compound	symmetry	system	method	remark	result
Sn2Ta3SbO12	P1	-	MACE-MPA-0 (machine-learned potential)	-	modulus of rigidity (Hill average) 57.97 GPa; isotropic Young's modulus in the Voigt–Reuss–Hill (VRH) scheme 145.2 GPa; maximum zone-centre phonon frequency ω_max of the modelled cell 860.1 cm⁻¹; enthalpy of mixing ΔH_mix from the C2/c end members SnSb₂O₆ and SnTa₂O₆ -4.726 meV per atom; Hill-averaged Poisson ratio 0.253; longitudinal wave speed cL in a polycrystal 4.840 km/s
Al₂Ga₂Sr₂TeS₇	Cm, monoclinic	-	DFT (PBEsol)	-	volume 23.9 A^3/atom
SrLu2Se4	Fd-3m	-	PET-OMAD-S (machine-learned potential)	-	ΔEf -1.66 eV per atom
Zn₂MgSe₃	P3m1, trigonal	-	r2SCAN meta-GGA	-	effective mass of electrons 0.15 m0
Cu₂Au₃	Immm, orthorhombic	-	DFT (PBEsol)	-	a-axis lattice constant 2.878 Å; length of lattice vector c 15.11 Å; crystal density 16.11 g/cm^3; mean NN distance 2.651 Å
Y₂Si₂O₇	C2/m, monoclinic	using the Sc₂Si₂O₇ cell parameters	HSE06 hybrid DFT	-	theoretical smallest valence-to-conduction band gap at the same k-point 7.031 eV
WZn₃N₄	I4̄2m, tetragonal	-	HSE06 hybrid DFT	doubtful: it includes the strain energy of another functional's geometry	ΔEf -0.27 eV per atom
B2CSe	I-42d	on the lattice of B2CS	LMBJ	-	theoretical band gap 1.59 eV